First-principles data

| compound | symmetry | system | method | result |
|---|---|---|---|---|
| (001) ZnIr6Ti5 surface | Immm, no. 71 | t_film = 12.3 Å | HSE06 | DOS near EF (about ±0.2 eV) 0.544 states/eV per atom |
| (0001) RhIr2 surface | P-3m1, no. 164 | t_film = 13.2 Å | vdW-DF | work function Φ 5.12 eV |